formula  case  method  remark  log10 k_des (s⁻¹) at 200 °C  log10 k_des (s⁻¹) at 300 °C  log10 k_des (s⁻¹) at 400 °C
CH3CHNCH3 adsorbed on Al-terminated NiAl(100)  -  detailed balance with unit sticking on RPBE//rev-vdW-DF2  the same calculation in rev-vdW-DF2 missed its lab check on binding energies  3.9  6.4  8.1
Al(C2H5)2Cl adsorbed on Al/Ru-terminated RuAl(110)  -  detailed balance with unit sticking on rev-vdW-DF2  this method missed its lab check on binding energies; some starts fell apart, so it may be short-lived  -5.8  -1.5  1.5
Al(acac)(CH3)2 adsorbed on Al/Cu-terminated θ-CuAl2(101)  acac: acetylacetonate  detailed balance with unit sticking on optB88-vdW//rev-vdW-DF2  the same calculation in rev-vdW-DF2 missed its lab check on binding energies  6.5  8.8  10.5
SiH3N(CH3)2* on Si/Ti-terminated Ti5Si3(0001)  -  detailed balance with unit sticking on rev-vdW-DF2  this method missed its lab check on binding energies; the program warned about an electronic state  -12.8  -7.3  -3.4
IrF4 on Ir(100)  -  detailed balance with unit sticking on rev-vdW-DF2  this method missed its lab check on binding energies  -14.1  -8.7  -4.9